Q: What does MACE-MPA-0 (machine-learned potential) give for In3Al2GaP2As4 in C2?
A: The ΔHf is -0.3 eV/atom.

Q: What does RPBE give for Be3Zn3Se3Te2S in P31m?
A: The harmonic average of the effective mass of holes over crystal directions is 0.404 m_0.

Task: estimate the GGA-PBE result for the (001) surface of CdSnO3 in Pnma (8.3 Å film).
Answer: mean nearest-neighbour distance 2.117 angstrom, film thickness (nucleus to nucleus) 7.392 angstrom and shortest interatomic distance 2.001 angstrom

When Sn (β, I41/amd) is measured, the work function is 4.5 eV (outgassed surface, photoelectric threshold).
Q: What does GGA-PBE give for fcc tin(111) surface (thickness t = 10.9 Å)?
A: The work function is 4.1 eV.

Task: estimate the LDA result for a neutral vacant F site (VF) (site 4 of 4) in CsAs4F13 in I-4 (36-atom host supercell, chemical potentials taken from the elemental phases) (remark: doubtful: it includes the strain energy of another functional's geometry).
Answer: E_form 4.8 eV

Task: estimate the SevenNet-0 (machine-learned potential) result for LuScTa2O8 in Cm.
Answer: G_VRH 46.42 GPa, Young's modulus (Voigt–Reuss–Hill average) 126.3 GPa, ω_max(Γ) of the simulation cell 851.4 cm^-1, formation energy referenced to the C2/m phases of LuTaO4 and ScTaO4 3.638 meV per atom, Voigt-Reuss-Hill Poisson ratio ν_VRH 0.361 and longitudinal wave speed cL in a polycrystal 5.609 km/s

Task: estimate the GGA-PBEsol result for a neutral Ti vacancy (next to 10 Al and 2 Ti) in Ti2NbAl5 in Pmm2 (32-atom cell).
Answer: average outward displacement of the defect's nearest neighbors -0.021 angstrom and greatest distance moved by any host atom 0.095 angstrom

Task: estimate the PET-OMat-S (machine-learned potential) result for a neutral vacant Te site (VTe) in TeSe5 in P1 (supercell of 30 atoms, under tellurium-rich conditions).
Answer: E_form 1.1 eV

Q: What does GGA-PBEsol give for ZrMoN2 in P-6m2?
A: The ΔHf is -1.1 eV/atom.

Task: estimate the PET-MAD-S 1.6 (machine-learned potential) result for Al2BAs3(11-20) surface in P3m1 (thickness t = 3.8 Å).
Answer: γ_surf 0.5 J m-2

Q: What does GGA-PBEsol give for AgBiBa6N2 in P-6m2?
A: The calculated density is 5.997 g/cc, the mean nearest-neighbour distance is 2.867 angstrom, the unit-cell parameter a is 7.543 angstrom, the average bond length from Bi to its 12 closest atoms is 3.885 angstrom and the average bond length from Ag to its 12 closest atoms is 3.887 angstrom.

Task: estimate the LDA (VWN) result for SiAl2(10-10) surface in P-3m1 (thickness t = 7.4 Å).
Answer: density of electronic states g(E) within roughly 0.2 eV on either side of the Fermi level 0.382 states/eV per atom